First-principles data

Within band alignment (HSE06, as a correction to r2SCAN+rVV10), the (100) surface of PbAl2O4 (Ama2) (against: CdTe) is found to have a ΔEc relative to CdTe (HSE06, most stable surface) of 2.3 eV, a hybrid-functional (HSE06) hole barrier ΔEv from CdTe for the most stable surface of 1.06 eV and a HSE06 min(CBO, VBO) vs. CdTe of 1.06 eV.

the (0001) Ca2HgBr6 surface (R-3, #148) (against: CdTe) was studied in band alignment (HSE06, as a correction to r2SCAN+rVV10), where its ΔEc relative to CdTe (HSE06, most stable surface) equals -0.41 eV, its hybrid-functional (HSE06) hole barrier ΔEv from CdTe for the most stable surface equals 2.23 eV and its HSE06 min(CBO, VBO) vs. CdTe equals -0.41 eV.